B1 indium mononitride, neutral N vacancy, N-rich limit, 32-atom supercell by PET-OMat-S (machine-learned potential) → formation energy E_f 1.1 eV
PbCd2Zn3Se6 [Cm], neutral Cd vacancy (site 2 of 2), 36-atom supercell, elemental reference states by PBE → formation energy E_f 2.1 eV